CoPtNi(110) surface (I4mm, No. 107), 5.6 Å slab; GGA-PBEsol; magnetic moment: 1.0 μ_B/atom
ThCoAu (P63/mmc); DFT-LDA; magnetic moment: 0.2 μ_B/atom
MoRu3 (Fm-3m, No. 225); DFT-LDA; magnetic moment: 0.0 μ_B/atom
MnNi2Cl6 (C2/m, No. 12); rev-vdW-DF2; magnetic moment: 1.0 μ_B/atom